When a Ga atom (bonded to 6 O; 3.49 Å from the defect) at an O vacancy holding one H (charge -1; as H on metal; the missing O was bonded to 1 In and 2 Ga; nearest metals In at 1.8 Å, Ga at 2.0 Å, Ga at 2.2 Å, Ga at 3.3 Å and Ga at 3.5 Å) in amorphous In-Ga-O with In:Ga = 1:5 is calculated with HSE06 on r2SCAN geometries (remark: such values missed their lab check; a learned potential made the glass; metals trap two of the electrons, and in HSE06 such forms are almost never as stable as charge +1), the ⁷¹Ga QCC (C_Q) is -29.8 MHz.

We ran PBEsol ΔSCF on HSE06 geometries on an O atom (bonded to 2 Si at 1.61 to 1.62 Å with an angle of 116°; 4.1 Å from the defect's centre; 1.4 Å into the amorphous SiO2 from the interface) at Si on C's site (charge 0; 2.0 Å into the 4H-SiC from the interface) in a stack of 4H-SiC(11-20)/SiO2 interface structure (remark: atoms' shifts narrowly missed their lab check; one small model of the interface) and found that its O 1s binding energy shift relative to the average inside the defect-free amorphous SiO2 is -0.86 eV, its initial-state (IS) core-level shift ΔEIS of O 1s, with the mean binding energy inside the defect-free amorphous SiO2 taken as zero is -0.25 eV and its core-hole relaxation contribution to the O 1s chemical shift vs. the defect-free a-SiO2 interior average is -0.61 eV.

When a Ga atom (bonded to 4 O; 3.11 Å from the defect) at an O vacancy with one H 4.0 Å away (charge +1; as H on metal; the missing O was bonded to 1 In and 2 Zn; the metals nearest to the vacant site are Zn at 1.8 Å, In at 2.2 Å, Zn at 2.3 Å, In at 2.8 Å and Ga at 3.1 Å) in amorphous InGaZnO4 (cooled at 270 K/ps) is calculated with LAK on r2SCAN geometries (remark: such values missed their lab check; a learned potential made the glass; includes a lasting rearrangement of the glass), the ⁷¹Ga QCC (C_Q) is -20.0 MHz.

When a C substitutional on Si complexed with an Al substitutional on Si (C_Si–Al_Si) in β-trisilicon tetranitride [#176] (total magnetic moment 1 μB for q = -2 and 0 μB for q = -3) is calculated with HISS (remark: the pair isn't bound at some charges; such barriers missed their lab check, and real ones can be far lower), the electron capture barrier Eb (classical, CCD, initial charge state q = -2) is 0.09 eV, the Marcus barrier for electron capture in charge state -2 is 0.06 eV and the Marcus-theory energy barrier to hole capture, initial charge -3 is 1.31 eV.

When a Si substitutional on Hf complexed with a Sc substitutional on Hf (Si_Hf–Sc_Hf) in monoclinic hafnium(IV) oxide [#14] (charge -2, C1 symmetry, local vibrational mode: the 2nd highest of 2, mainly a stretch of O-Si) is calculated with r²SCAN (remark: may lie within the host's longitudinal optical band), the fraction of the mode's kinetic energy on one O atom 1.67 Å from the defect Si atom is 0.61, the fraction of the mode's kinetic energy localized on the defect's Si atom is 0.19 and the fraction of the mode's kinetic energy on one O atom 1.68 Å from the defect Si atom is 0.02.

We ran r2SCAN+rVV10 on vacancy-compensated Y-doped Pca2₁ HfO2, Y on 12.5% of cation sites and vacancies on 3.12% of O sites ((001) film under 0% biaxial strain, one quasirandom Hf28Y4O62 supercell, lowest of the unconstrained polarization-reversal paths found, 32 f.u. reversed) and found that its V/N_cation at the transition state is 33.82 Å3 and its computed energy band gap (at the transition state) is 4.48 eV.

We ran LAK on r2SCAN geometries on a Ga atom (bonded to 4 O at 1.81 to 1.86 Å) in a-InGaZnO (In:Ga:Zn = 1:1:2) (no defects, quench #8) (remark: such values missed their lab check; a learned potential made the glass) and found that its ⁷¹Ga QCC (C_Q) is 9.6 MHz.

When gaseous W(CO)4(NCMe) (name: (acetonitrile)tetracarbonyltungsten) is calculated with binary-encounter-Bethe (BEB) theory on Hartree-Fock orbitals with an ωB97M-V threshold (remark: not checked against measurements), the Maxwellian electron-impact ionization rate coefficient at Te = 2 eV is 8.8e-16 m³/s, the Maxwellian electron-impact ionization rate coefficient at Te = 3 eV is 5.1e-15 m³/s, the Maxwellian electron-impact ionization rate coefficient at Te = 5 eV is 2.7e-14 m³/s and the Maxwellian electron-impact ionization rate coefficient at Te = 10 eV is 1.3e-13 m³/s.

We ran transition-state theory on HSE06-D3(BJ)//r2SCAN+rVV10 on the reaction O-H* + SnCl4 → O-SnCl3* + HCl (first ligand exchange) on α-cristobalite SiO2(101) with a single-silanol density of 4.9 nm⁻² (slab area 1.63 nm² per cell) (remark: r2SCAN+rVV10 missed its lab check on barriers; the products lie above the transition state) and found that its log10 of the reaction rate per free site (s⁻¹) from the gas phase at 1 Torr and 100 °C is -2.3, its log10 of the reaction rate per free site (s⁻¹) from the gas phase at 1 Torr and 200 °C is -1.7, its log10 of the reaction rate per free site (s⁻¹) from the gas phase at 1 Torr and 300 °C is -1.3, its log10 of the reaction rate per free site (s⁻¹) from the gas phase at 1 Torr and 400 °C is -1.1, its log10 of the rate constant (s⁻¹) for reaction from the adsorbed state at 100 °C is 1.2 and its log10 of the rate constant (s⁻¹) for reaction from the adsorbed state at 200 °C is 3.5.

When an O atom (bonded to 3 In; to 4 In without the defect; 3.14 Å from the defect) at an O vacancy (charge 0; the missing O was bonded to 2 In and 1 Ga; nearest metals In at 1.7 Å, In at 1.9 Å, Ga at 2.0 Å, In at 3.6 Å and In at 3.8 Å) in amorphous In-Ga-O with In:Ga = 2:1 is calculated with r²SCAN (remark: such values missed their lab check; a learned potential made the glass), the ¹⁷O QCC (C_Q) is -1.77 MHz and the electric-field-gradient (EFG) asymmetry η is 0.85.

We ran HSE on diffusion of the Nb_Ge-V_Ge complex in rutile germanium(IV) oxide (path: the lowest for long-range travel along one line, charge -3) (remark: a rival form or path lies close; not checked against measurements) and found that its lowest eigenvalue of the saddle-point elastic dipole tensor relative to the orientation-averaged ground state (positive for lattice expansion) is 2.9 eV, its middle eigenvalue of ΔP = P_saddle − ⟨P_ground state⟩, with ⟨ ⟩ the average over orientations (positive for lattice expansion) is 15.7 eV and its largest principal value of the saddle-point elastic dipole tensor relative to the orientationally averaged ground-state dipole tensor (positive for lattice expansion) is 17.3 eV.

When the gas-phase dissociative electron attachment e⁻ + GeMe3(O2CH) → GeMe3⁻ + O2CH is calculated with CCSD(T)//ωB97X-D3(BJ) (remark: not checked against measurements), the reaction threshold energy from thermochemistry at 0 K is 3.49 eV.

When atomic N adsorbed on hydroxylated MgO(111), with 13.1 bridging OH per nm² (coverage 1.09 per nm²) is calculated with ωB97M-V//r2SCAN+rVV10 (remark: not checked against measurements; at best metastable, as a reacted form is lower in r2SCAN+rVV10), the electronic adsorption energy ΔE_ads, exothermic negative is -0.07 eV and the adsorption energy with respect to 1/2 N2(g) is 4.94 eV.

We ran rev-vdW-DF2 on CH3CHOH adsorbed on Mo(110) precovered with 1.1 PhMe per nm² (cell cross-section 1.75 nm^2) (remark: this method missed its lab check on clean surfaces; the clean surface's cell may differ in width) and found that its weakening of adsorption relative to the clean surface (positive if weaker) is 0.07 eV.

When the F-H pair (F off-centre on a vacant Ru site and interstitial H) in Ru [P63/mmc] (96-site supercell, 2.05 Å apart, sharing no host neighbours, F beside 3 Ru, H beside 3 Ru) is calculated with RPBE on rescaled r2SCAN geometries (remark: not checked against measurements; may include binding to the vacancy beside F; the interaction reaches far, so further shells and periodic images may matter), the binding energy (positive for attraction) is 0.402 eV.

When monoclinic (P21/c) ZrO2 with Y on 6.25% of the cation sites and Cl on 3.12% of the anion sites (stress-free, one quasi-random Zr30Y2O62Cl2 cell) is calculated with r2SCAN+rVV10 (remark: not checked against measurements), the tr(ε∞)/3 is 4.91.

We ran r²SCAN on an O atom (bonded to 1 In, 1 Ga and 2 Zn; 3.51 Å from the defect) at interstitial H (charge +1; as a hydroxyl; nearest metals Zn at 2.3 Å, Zn at 2.4 Å, Zn at 2.8 Å, Zn at 2.9 Å and In at 2.9 Å) in amorphous In-Ga-Zn oxide (In:Ga:Zn = 1:3:6) (remark: not checked against measurements; a learned potential made the glass; without the cell's charged background, about 0.2 eV higher per unit of positive charge; with the core hole its sign may differ) and found that its initial-state O 1s core-level shift (CLS) from the mean O binding energy in the defect-free film is 0.60 eV and its initial-state oxygen 1s core-electron binding energy minus that of the same atom without the defect is 0.02 eV.

When HF2⁻ attack on a Si(OSiH3)F2-OSiH3 cluster representing SiO2 with Si–O bond rupture in aqueous medium (no added explicit water, 1 mol L⁻¹ etchant, associative reaction path) is calculated with PBE0-D3(BJ)/SMD//B3LYP-D4 (remark: this method missed its lab check; with so few waters the barrier may be far off), the largest free energy barrier at 25 °C measured from the reactants or any preceding minimum is 69.0 kJ mol⁻¹ and the common logarithm of the transition-state theory (TST) rate per bond per second in 1 molar etchant at 25 °C is 0.7.

We ran r²SCAN on cleavage through a sheet of Os on Ir sites in the (111) plane of Ir [Fm-3m] (3.91 Os per nm² or 1 per 4 primitive cells of the plane, neutral cell, cut between atomic planes 2.22 Å apart, with Os on the relaxed surface after cleaving) and found that its work function φ (of the face with Os) is 5.51 eV.

We ran r2SCAN ΔSCF on a Ga atom (neighbours O at 1.81, 1.83 and 1.96 Å; H at 1.68 Å; nearest metal Ga at 2.85 Å; 1.68 Å from the defect) at an O vacancy holding two H (charge +2; as one H on metal and a hydroxyl; the missing O was bonded to 2 Ga and 1 Zn; nearest metals Ga at 1.8 Å, Ga at 1.9 Å, Zn at 3.2 Å, Ga at 3.4 Å and Ga at 3.5 Å) in amorphous Ga-Zn-O with Ga:Zn = 2:1 (remark: not checked against measurements; a learned potential made the glass; without the cell's charged background, about 0.2 eV higher per unit of positive charge) and found that its core-electron binding energy shift ΔCEBE of Ga 2p from the Ga mean in the defect-free film is 0.52 eV.

We ran r2SCAN+rVV10 on an N atom (in C9H17N2Zr; bonded to 2 C and Zr, and to Al of the surface; one of 2 alike) of reacted ZrCp(NMe2)3 (split into C9H17N2Zr (on Al and N) and C2H6N (on Al)) on clean AlN(10-10) surface (adsorbed at a surface density of 0.59 × 10¹⁴ per cm²) (remark: other products may be lower) and found that its shortest N-C bond distance is 1.48 Å, its d_max(N–C) is 1.49 Å, its N-Zr bond distance is 2.35 Å, its r(N_ads–Al_surf) is 1.99 Å and its vertical offset Δz from the highest non-H atom of the pre-adsorption surface is 1.9 Å.

We ran PBEsol on HSE06 geometries on Al on In's site next to N on O's site in bixbyite In2O3 [Ia-3] (charge +2, spin 1/2, on the In site with 6 O at a mean 2.19 Å, about C1 symmetry, nucleus: O with 1 N at 1.37 Å and 2 In at 2.28 to 2.36 Å, 1.37 Å from the atom with the most spin) and found that its isotropic ¹⁷O HFCC is -11.4 MHz, its anisotropic ¹⁷O hyperfine coupling constant b (A∥ = a + 2b) is -37.3 MHz, its oxygen-17 quadrupole coupling constant (QCC) is -10.3 MHz and its spin density integrated over the atom's Voronoi cell is 0.224 electrons.

We ran r2SCAN+rVV10 on polar orthorhombic (Pca21) ZrO2 with Sr on 3.12% of the cation sites, compensating vacancies on 1.56% of the O sites and uncompensated vacancies on 3.12% of the O sites (stress-free, one quasi-random Zr31SrO61 cell) and found that its cell volume normalised by the number of cation sites is 34.03 Å3 and its mean polar displacement of the anions from their fluorite sites is 0.281 Å.

We ran r²SCAN on substitutional S complexed with substitutional B (S_Ge–B_Ge) in Ge (germanium) (at the measured lattice, charge +1, C3v symmetry, atom: the defect's B, with 3 Ge as neighbours) and found that its ωE (stiffest axis, all other atoms clamped) is 590 cm-1, its middle principal Einstein frequency of the atom with the rest of the lattice held fixed is 589 cm-1 and its single-atom vibrational frequency in the softest direction with all other atoms frozen is 308 cm-1.

When a C atom (in C2H5OZn; bonded to 2 H, O and C) of the adsorbed product of the step O-ZnEt* + N2O → O-Zn(OEt)* + N2 (earlier: ZnEt2 binds at O-H and loses Et as C2H6) on hydroxylated wurtzite ZnO(0001) (5.6 bridging OH/nm²) (adsorbed at a surface density of 0.92 × 10¹⁴ per cm²) is calculated with r2SCAN ΔSCF on r2SCAN+rVV10 geometries (remark: not checked against measurements; the slab has an unscreened polarization field; the product may have lower forms), the C 1s chemical shift with respect to C bonded to 3 H and C in diethylzinc vapor is -1.10 eV, the initial-state part of the C 1s shift (relative to C bonded to 3 H and C in gaseous ZnEt2) is 0.04 eV and the final-state effect on the C 1s BE shift relative to C bonded to 3 H and C in gaseous ZnEt2 is -1.14 eV.

We ran GGA-PBEsol on BN (boron nitride) [#186] (WZ, [0001] tension, other σij = 0) and found that its true tensile stress at 1% strain is 10.1 GPa, its true tensile stress at 2.5% strain is 23.8 GPa, its true tensile stress at 5% strain is 42.6 GPa, its true tensile stress at 7.5% strain is 55.8 GPa, its true tensile stress at 8.8% strain is 59.1 GPa and its true tensile stress at 10% strain is 60.5 GPa.

We ran LDA on 1L CdCl2 on 1L HfSe2 in parallel orientation with AbC BcA registry (stacking listed bottom to top, anions in uppercase, layers strained to a common in-plane lattice constant) (remark: not checked against measurements) and found that its valence band maximum with respect to the top-surface vacuum level is -5.596 eV and its CBM energy referenced to the top-surface vacuum level is -5.224 eV.

We ran LAK on r2SCAN geometries on an O atom (bonded to 1 In and 2 Ga at 1.83 to 2.58 Å) in a-InGaZnO (In:Ga:Zn = 2:3:1) (no defects, quench #8) (remark: such values missed their lab check; a learned potential made the glass) and found that its ¹⁷O QCC (C_Q) is 4.54 MHz.

When a Ga atom (bonded to 6 O; 2.43 Å from the defect) at interstitial H (charge +1; as a hydroxyl; nearest metals Ga at 2.4 Å, Ga at 2.4 Å, Ga at 2.5 Å, Ga at 2.5 Å and Ga at 2.6 Å) in amorphous Ga2O3 is calculated with HSE06 on r2SCAN geometries (remark: such values missed their lab check; a learned potential made the glass), the ⁷¹Ga QCC (C_Q) is -18.9 MHz.

We ran GGA-PBEsol on the 8-formula-unit CaTiO3 perovskite supercell with 4 Bi substituted for Ca and 4 Sc for Ti (single special quasi-random cell, stress-free bulk, Cc) (remark: not checked against measurements) and found that its lowest Γ-point optical phonon frequency (40-atom cell, no LO-TO splitting) is 50 cm-1 and its frequency of the highest zone-center optical mode (40 atoms per cell, no LO/TO splitting) is 767 cm-1.

When mode I cleavage on (100) in BaSnO3 (barium metastannate) [#221] (cubic perovskite, d = 2.07 Å between the separated layers, one face terminated by Ba and O, the other by Sn and O) is calculated with PBEsol on rescaled r2SCAN geometries (remark: not checked against measurements), the ideal cleavage strength (rigid separation, estimated at the opening where the r2SCAN stress peaks) is 18.0 GPa.

When an O atom (neighbours Ga at 1.91 Å (which has 5 O), In at 2.10 Å (5 O), In at 2.12 Å (6 O)) in amorphous In-Ga oxide (In:Ga = 1:1) (defect-free, quenched sample 8, 1 eV broadening, energy scale calibrated to ZnO's measured peak) is calculated with r2SCAN with half a core hole (remark: such values missed their lab check; a learned potential made the glass), the O K-edge absorption onset at a cross section of 0.25 Mb is 531.51 eV, the O K-edge XAS centroid (528–548 eV) is 538.76 eV, the O K-edge XANES peak energy (peak 1 of 4) is 534.6 eV, the photon energy of O K-edge absorption peak 2 of 4 is 537.9 eV, the energy of the 3rd of 4 peaks in the O K-edge XAS spectrum is 539.8 eV and the O K-edge XAS peak position (4th of 4 peaks) is 543.5 eV.